Q: What does HSE06 on r2SCAN geometries give for an H atom (neighbours In at 1.88 Å (which has 4 O), In at 1.98 Å (5 O); nearest O at 2.46 and 2.53 Å) at interstitial H (charge -1; as H on metal; nearest metals In at 1.9 Å, In at 2.0 Å, In at 2.6 Å, In at 3.2 Å and In at 3.5 Å) in a-In-Zn-O (cation ratio In:Zn = 1:1) (remark: such values missed their lab check, which had only other elements; a learned potential made the glass; usually not the lowest form at this charge)?
A: The ²H NMR quadrupolar coupling parameter C_Q is 0.038 MHz and the electric field gradient asymmetry parameter is 0.60.

Task: estimate the HSE06 on r2SCAN geometries result for an H atom (neighbours Zn at 1.68 Å (which has 3 O), In at 1.96 Å (4 O); nearest O at 2.87 and 2.93 Å) at an O vacancy holding one H (charge +1; as H on metal; the missing O was bonded to 2 In and 2 Zn; nearest metals Zn at 1.9 Å, In at 2.3 Å, Zn at 2.6 Å, In at 2.7 Å and Zn at 3.1 Å) in amorphous In-Zn oxide (In:Zn = 1:2) (remark: such values missed their lab check, which had only other elements; a learned potential made the glass).
Answer: ²H NMR quadrupolar coupling parameter C_Q 0.041 MHz and electric field gradient asymmetry parameter 0.80

Task: estimate the HSE06 on r2SCAN geometries result for an H atom (neighbours In at 1.88 Å (which has 5 O), In at 1.94 Å (4 O); nearest O at 2.53 and 2.71 Å) at an O vacancy holding two H (charge +2; as one H on metal and a hydroxyl; the missing O was bonded to 2 In and 1 Ga; nearest metals In at 2.0 Å, In at 2.1 Å, Ga at 2.8 Å, Ga at 3.0 Å and Ga at 3.4 Å) in amorphous InGaZnO_x (In/Ga/Zn molar ratio 3/2/1) (remark: such values missed their lab check, which had only other elements; a learned potential made the glass).
Answer: ²H NMR quadrupolar coupling parameter C_Q 0.061 MHz and electric field gradient asymmetry parameter 0.25

Task: estimate the r2SCAN meta-GGA result for an H atom (of a hydroxyl; nearest O at 0.988 and 1.79 Å; its O has Zn at 1.99 Å (which has 5 O), In at 2.25 Å (6 O), In at 2.33 Å (5 O)) at interstitial H (charge +1; as a hydroxyl; nearest metals Zn at 2.5 Å, In at 2.8 Å, In at 2.9 Å, In at 2.9 Å and In at 3.0 Å) in amorphous InGaZnO_x (In/Ga/Zn molar ratio 10/1/1) (remark: such values missed their lab check, which had only other elements; a learned potential made the glass).
Answer: ²H NMR quadrupolar coupling parameter C_Q 0.224 MHz and electric field gradient asymmetry parameter 0.04

Task: estimate the HSE06 on r2SCAN geometries result for an H atom (neighbours Ga at 1.53 Å (which has 3 O); nearest O at 2.16 and 2.76 Å) at an O vacancy with one H 3.9 Å away (charge -1; as H on metal; the missing O was bonded to 3 Ga; the metals nearest to the vacant site are Ga at 1.3 Å, Ga at 1.5 Å, Zn at 1.8 Å, Zn at 3.2 Å and Zn at 3.3 Å) in a-Ga-Zn-O (cation ratio Ga:Zn = 1:1) (remark: such values missed their lab check, which had only other elements; a learned potential made the glass; metals trap two of the electrons).
Answer: ²H NMR quadrupolar coupling parameter C_Q 0.079 MHz and electric field gradient asymmetry parameter 0.03

Task: estimate the r2SCAN meta-GGA result for an H atom (of a hydroxyl; nearest O at 0.972 and 2.17 Å; its O has Ga at 1.89 Å (which has 4 O), Ga at 1.92 Å (5 O)) at interstitial H (charge -1; as a hydroxyl; nearest metals Ga at 2.6 Å, Ga at 2.6 Å, Ga at 2.8 Å, Ga at 3.4 Å and Zn at 3.4 Å) in amorphous InGaZnO_x (In/Ga/Zn molar ratio 2/3/1) (remark: such values missed their lab check, which had only other elements; a learned potential made the glass; it may ionize in a larger cell; metals trap two of the electrons, and in HSE06 such forms are almost never as stable as charge +1).
Answer: ²H NMR quadrupolar coupling parameter C_Q 0.274 MHz and electric field gradient asymmetry parameter 0.07

Q: What does r2SCAN meta-GGA give for an H atom (of a hydroxyl; nearest O at 0.971 and 2.24 Å; its O has Ga at 2.06 Å (which has 6 O), Zn at 2.07 Å (4 O), Ga at 2.25 Å (5 O)) at interstitial H (charge +1; as a hydroxyl; nearest metals Ga at 2.3 Å, Zn at 2.3 Å, Ga at 2.6 Å, Ga at 2.7 Å and Ga at 2.8 Å) in a-Ga-Zn-O (cation ratio Ga:Zn = 5:1) (remark: such values missed their lab check, which had only other elements; a learned potential made the glass; includes a lasting rearrangement of the glass)?
A: The ²H NMR quadrupolar coupling parameter C_Q is 0.285 MHz and the electric field gradient asymmetry parameter is 0.03.

Task: estimate the r2SCAN meta-GGA result for an H atom (of a hydroxyl; nearest O at 0.987 and 1.79 Å; its O has In at 2.21 Å (which has 5 O), In at 2.22 Å (4 O)) at interstitial H (charge -1; as a hydroxyl; nearest metals In at 2.5 Å, In at 2.6 Å, In at 2.8 Å, In at 3.0 Å and In at 3.3 Å) in a-In-Ga-O (cation ratio In:Ga = 3:1) (remark: such values missed their lab check, which had only other elements; a learned potential made the glass; it may ionize in a larger cell; metals trap two of the electrons, and in HSE06 such forms are almost never as stable as charge +1).
Answer: ²H NMR quadrupolar coupling parameter C_Q 0.231 MHz and electric field gradient asymmetry parameter 0.06

Q: What does LAK on r2SCAN geometries give for an H atom (neighbours Ga at 1.63 Å (which has 5 O), Ga at 1.65 Å (5 O); nearest O at 2.34 and 2.41 Å) at interstitial H (charge -1; as H on metal; nearest metals Ga at 1.6 Å, Ga at 1.6 Å, Ga at 2.5 Å, Ga at 3.1 Å and Ga at 3.3 Å) in amorphous InGaZnO_x (In/Ga/Zn molar ratio 1/4/1) (remark: such values missed their lab check, which had only other elements; a learned potential made the glass; usually not the lowest form at this charge; includes a lasting rearrangement of the glass)?
A: The ²H NMR quadrupolar coupling parameter C_Q is 0.119 MHz and the electric field gradient asymmetry parameter is 0.10.

Q: What does HSE06 on r2SCAN geometries give for an H atom (of a hydroxyl; nearest O at 0.972 and 2.15 Å; its O has Zn at 1.90 Å (which has 4 O), In at 2.14 Å (5 O)) at interstitial H (charge +1; as a hydroxyl; nearest metals Zn at 2.5 Å, In at 2.7 Å, Zn at 3.0 Å, Zn at 3.1 Å and Ga at 3.4 Å) in reduced-density amorphous InGaZnO4 (ρ = 5.24 g cm⁻³) (remark: such values missed their lab check, which had only other elements; a learned potential made the glass; includes a lasting rearrangement of the glass)?
A: The ²H NMR quadrupolar coupling parameter C_Q is 0.278 MHz and the electric field gradient asymmetry parameter is 0.09.

Q: What does r2SCAN meta-GGA give for an H atom (of a hydroxyl; nearest O at 0.985 and 1.76 Å; its O has Ga at 1.89 Å (which has 4 O), Ga at 2.05 Å (5 O)) at interstitial H (charge -1; as a hydroxyl; nearest metals Ga at 2.3 Å, Ga at 2.3 Å, Ga at 2.4 Å, Ga at 2.5 Å and Ga at 2.9 Å) in Ga2O3 with an amorphous structure (remark: such values missed their lab check, which had only other elements; a learned potential made the glass; metals trap two of the electrons; includes a lasting rearrangement of the glass)?
A: The ²H NMR quadrupolar coupling parameter C_Q is 0.223 MHz and the electric field gradient asymmetry parameter is 0.12.

Q: What does LAK on r2SCAN geometries give for an H atom (neighbours In at 1.82 Å (which has 5 O), In at 2.44 Å (5 O); nearest O at 2.49 and 2.55 Å) at an O vacancy holding one H (charge -1; as H on metal; the missing O was bonded to 3 In and 1 Ga; nearest metals In at 1.6 Å, Ga at 1.7 Å, In at 2.4 Å, In at 2.4 Å and Ga at 3.6 Å) in amorphous In-Ga oxide (In:Ga = 1:1) (remark: such values missed their lab check, which had only other elements; a learned potential made the glass; metals trap two of the electrons, and in HSE06 such forms are almost never as stable as charge +1)?
A: The ²H NMR quadrupolar coupling parameter C_Q is 0.047 MHz and the electric field gradient asymmetry parameter is 0.18.